- alpha-cristobalite SiO2 (101) surface, single silanol coverage 4.9 /nm², reaction O-Mn(EtCp)* + NH3 → O-Mn(NH2)* + EtCpH (co-reactant's ligand exchange; following O-H* + Mn(EtCp)2 → O-Mn(EtCp)* + EtCpH; the grafted Mn is bonded to one O and one OH of the surface), A = 1.63 nm² per surface cell: ωB97M-V//r²SCAN+rVV10 (remark: r2SCAN+rVV10 missed its lab check on barriers; a lower path may exist) Ea (relative to the adsorbed state) 1.65 eV, transition state energy with respect to the isolated reactants 0.67 eV
- Ge(100)-(2×1), with one H on each dimer atom, reaction Ge-H* + Ti(NMe2)4 → Ge-NMe2* + TiH(NMe2)3 (ligand's swap with surface hydrogen), 1.28 nm² cell: ωB97M-V//r²SCAN+rVV10 (remark: not checked against measurements; a lower path may exist) energy barrier from a local minimum to a saddle point, largest along the path 1.13 eV, transition state energy with respect to the isolated reactants 0.37 eV, Ea,rev (largest minimum-to-saddle rise) 0.43 eV, overall energy barrier including desorption (largest rise from any state to a later one) 1.50 eV